Computed values

Crystal, Space group, Case, Theory, Remark, Result
ZrO2 on Al2O3 (both amorphous), -, O atom (bonded to 3 Al at 1.75 to 1.98 Å; 4.5 Å from the defect's centre; 1.9 Å into the amorphous Al2O3 from the interface) at an O vacancy (charge 0; 0.6 Å into the amorphous ZrO2 from the interface) in a stack, PBEsol ΔSCF on HSE06 geometries, atoms' shifts narrowly missed their lab check; one small model of the interface, core-level O 1s binding-energy shift (relative to the same atom without the defect) -0.02 eV; initial-state part of the O 1s shift (relative to the same atom without the defect) 0.00 eV; final-state (screening) part of the O 1s shift (relative to the same atom without the defect) -0.02 eV
amorphous SiO2 surface with OH at an areal density of 4.1 nm⁻², -, "O atom (in a molecule with no bond to the surface; bonded to C and Si; accepting an H bond from O; one of 2 alike) of intact adsorbed SiPh(OMe)3, coverage = 0.69/nm2", HSE06 ΔSCF on r2SCAN+rVV10 geometries, "not checked against measurements; one small patch, and a learned potential made the glass; the surface is metastable, as it has a lower form", core-level O 1s binding-energy shift (relative to O bonded to C and Si in gaseous SiPh(OMe)3) 0.47 eV
low-density amorphous structure of InGaZnO4 at 4.75 grams per cubic centimetre, -, "O atom (neighbours Zn at 1.89 Å (which has 4 O), Zn at 2.01 Å (4 O), In at 2.07 Å (5 O)), defect-free, melt-quenched sample 7", r2SCAN ΔSCF, not checked against measurements; a learned potential made the glass, core-level O 1s binding-energy shift (relative to its element's mean in the defect-free film) -0.59 eV
monoclinic zirconium dioxide, "P2_1/c, #14", "Cl_O–V_O pair, charge +3, on the O site with 3 Zr at 2.05 to 2.16 Å, atom: O with 4 Zr at 2.03 to 2.33 Å, 3.0 Å from the defect", HSE06 ΔSCF on r2SCAN geometries, such values missed their lab check, core-level O 1s binding-energy shift (relative to the same site in the perfect crystal) 0.97 eV; core-level O 1s binding-energy shift (relative to the mean over O's sites in the perfect crystal) 1.22 eV
SiO2 film on the Si(001) substrate in model 2, -, O atom (bonded to 2 Si at 1.62 to 1.64 Å with an angle of 138°; 2.7 Å from the defect's centre; 0.5 Å into the Si from the interface) at interstitial H (charge +1; 2.5 Å into the Si from the interface) in a stack, HSE06 ΔSCF, atoms' shifts narrowly missed their lab check; one small model of the interface; includes this model's interface dipole, core-level O 1s binding-energy shift (relative to the mean line inside the amorphous SiO2 without the defect) -0.60 eV
ZrO2/SiO2/Si(001), -, O atom (bonded to 2 Si at 1.63 Å with an angle of 135°; 2.9 Å into the amorphous SiO2 from the Si/SiO2 interface at the channel's upper face) in a stack, r2SCAN ΔSCF on HSE06 geometries, atoms' shifts narrowly missed their lab check; one small model of the interface, core-level O 1s binding-energy shift (relative to the mean line inside the amorphous SiO2 on the channel's upper face) 0.01 eV
amorphous indium gallium zinc oxide with an atomic ratio of In:Ga:Zn = 1:1:2, -, "O atom (neighbours Zn at 1.95 Å (which has 4 O), Zn at 2.00 Å (4 O), Zn at 2.04 Å (4 O), Zn at 2.07 Å (4 O)), defect-free, melt-quenched sample 6", LAK ΔSCF on r2SCAN geometries, not checked against measurements; a learned potential made the glass, core-level O 1s binding-energy shift (relative to its element's mean in the defect-free film) 0.21 eV
pristine Ru(0001), -, "O atom (bonded to Ru) of intact adsorbed RuO4, coverage = 0.99/nm2", r2SCAN ΔSCF on r2SCAN+rVV10 geometries, "not checked against measurements; partly dissociated, with a bond stretched by over 18%; at best metastable, as a reacted form is lower", "core-level O 1s binding-energy shift (relative to O bonded to Ru in gaseous RuO4, after adding the adsorbate-free surface's work function) -5.04 eV; initial-state part of the O 1s shift (relative to O bonded to Ru in gaseous RuO4, after adding the adsorbate-free surface's work function) -1.14 eV; final-state (screening) part of the O 1s shift (relative to O bonded to Ru in gaseous RuO4, after adding the adsorbate-free surface's work function) -3.90 eV"
(100)-oriented orthorhombic Hf0.5Zr0.5O2 on amorphous SiO2, -, O atom (bonded to 3 Si at 1.80 to 1.86 Å; 4.7 Å from the defect's centre; 4.7 Å into the amorphous SiO2 from the interface) at an O vacancy (charge +2; 4.6 Å into the amorphous SiO2 from the interface) in a stack, r2SCAN ΔSCF on HSE06 geometries, atoms' shifts narrowly missed their lab check; one small model of the interface; the alloy is an ordered stand-in; atoms move off their sites; includes this model's interface dipole; not converged with the cell's size, core-level O 1s binding-energy shift (relative to the mean line inside the orthorhombic Hf0.5Zr0.5O2 without the defect) 4.46 eV
amorphous indium gallium zinc oxide with an atomic ratio of In:Ga:Zn = 3:1:2, -, "O atom (of a hydroxyl; neighbours In at 2.17 Å (which has 6 O), In at 2.19 Å (5 O); H at 0.981 Å; 0.98 Å from the defect) at interstitial H (charge -1; as a hydroxyl; nearest metals In at 2.6 Å, In at 2.7 Å, In at 3.0 Å, In at 3.0 Å and In at 3.1 Å)", LAK ΔSCF on r2SCAN geometries, "a learned potential made the glass; the structure isn't a minimum in HSE06; it may ionize in a larger cell; metals trap two of the electrons, and in HSE06 such forms are almost never as stable as charge +1; includes a lasting rearrangement of the glass; without the cell's charged background, about 0.2 eV higher per unit of positive charge", core-level O 1s binding-energy shift (relative to its element's mean in the defect-free film) 1.20 eV
Al2O3 on the In-terminated InAs(001) surface, -, O atom (bonded to 4 Al at 1.78 to 2.28 Å; 3.1 Å into the amorphous Al2O3 from the interface) in a stack, HSE06 ΔSCF, atoms' shifts narrowly missed their lab check; one small model of the interface, core-level O 1s binding-energy shift (relative to the mean line inside the amorphous Al2O3) -0.55 eV
amorphous indium gallium zinc oxide with an atomic ratio of In:Ga:Zn = 1:3:2, -, "O atom (neighbours Ga at 1.82 Å (which has 4 O), Ga at 1.87 Å (4 O), In at 2.15 Å (5 O)), defect-free, melt-quenched sample 7", HSE06 ΔSCF on r2SCAN geometries, not checked against measurements; a learned potential made the glass, core-level O 1s binding-energy shift (relative to its element's mean in the defect-free film) 0.14 eV
Al2O3 on the As-terminated In0.5Ga0.5As(001) surface, -, "added O atom (bonded to 1 H at 0.99 Å, 1 Ga at 1.95 Å and 1 In at 2.25 Å; 4.9 Å into the In0.5Ga0.5As from the interface) at O on As's site with added H (charge 0; 4.4 Å into the In0.5Ga0.5As from the interface) in a stack", r2SCAN ΔSCF on HSE06 geometries, atoms' shifts narrowly missed their lab check; one small model of the interface; the alloy is an ordered stand-in; includes this model's interface dipole, core-level O 1s binding-energy shift (relative to the mean line inside the amorphous Al2O3 without the defect) -1.53 eV
metal-insulator-metal stack of monoclinic (010) HfO2 with (001) TiN electrodes, -, O atom (bonded to 3 Hf at 2.04 to 2.16 Å; 3.1 Å from the defect's centre; 4.4 Å into the monoclinic HfO2(010) from the electrode's outer plane) at N on O's site (2.1 Å into the monoclinic HfO2(010) from the electrode's outer plane) in a stack, LAK ΔSCF on r2SCAN geometries, "atoms' shifts narrowly missed their lab check; one small model of the interface; the stack has a lower, rebuilt form; includes a wider rearrangement of the stack; atoms move off their sites", core-level O 1s binding-energy shift (relative to the same atom without the defect) 0.97 eV
amorphous In-Ga-Zn oxide (In:Ga:Zn = 2:1:3), -, "O atom (neighbours Ga at 1.80 Å (which has 4 O), In at 2.15 Å (5 O), In at 2.19 Å (5 O); 2.53 Å from the defect) at an O vacancy holding one H (charge +1; as H on metal; the missing O was bonded to 1 In, 2 Ga and 1 Zn; nearest metals Ga at 1.8 Å, Zn at 2.0 Å, Ga at 2.3 Å, In at 2.6 Å and In at 3.3 Å)", LAK ΔSCF on r2SCAN geometries, "not checked against measurements; a learned potential made the glass; without the cell's charged background, about 0.2 eV higher per unit of positive charge", core-level O 1s binding-energy shift (relative to its element's mean in the defect-free film) -0.21 eV
NH2/NH-terminated β-Si3N4(0001) with 6.0 NH2 nm⁻² and 6.0 NH nm⁻², -, "O atom (in C8H8O2Ru; bonded to C; one of 2 alike) of the adsorbed product of the step Ru(chd)(CO)3 → Ru(chd)(CO)2* + CO (chd = 1,3-cyclohexadiene), coverage = 0.67/nm2", r2SCAN ΔSCF on r2SCAN+rVV10 geometries, not checked against measurements; the product may have lower forms, core-level O 1s binding-energy shift (relative to O bonded to C in gaseous Ru(chd)(CO)3) -2.44 eV; initial-state part of the O 1s shift (relative to O bonded to C in gaseous Ru(chd)(CO)3) -1.55 eV; final-state (screening) part of the O 1s shift (relative to O bonded to C in gaseous Ru(chd)(CO)3) -0.89 eV